First-principles data

HfZrGe2O8 (P2)
functional: r²SCAN
m_e*: 1.45 m_0

yttrium scandium niobium oxide YScNb2O8 (P2)
functional: GGA-PBEsol
m_e*: 2.13 m_0

Ag2Mg4Ga2Se7S (Pm)
functional: mBJ
remark: doubtful
directionally averaged hole effective mass (harmonic mean): 1.654 m_0

gallium aluminum phosphide Ga3AlP4 (Amm2)
functional: DFT-LDA
directionally averaged hole effective mass (harmonic mean): 0.229 m_0